{"compound": "AlGe2Sb", "space_group": "I-42d, no. 122", "system": "(001) biaxial strain, ε = -0.8%", "method": "CHGNet 0.3.0 (machine-learned potential)", "remark": "doubtful: it relaxed to a cell whose proportions differ from the given one's by over 8%", "elastic strain energy [meV per atom]": 0.352, "average in-plane stress (tensile positive) [GPa]": -0.309}
{"compound": "rhombohedral BaTiO3", "space_group": "R3m, no. 160", "system": "(0001) biaxial strain, ε = +2.4%", "method": "PBEsol+U", "remark": "doubtful", "elastic strain energy [meV per atom]": 15.58, "average in-plane stress (tensile positive) [GPa]": 8.284}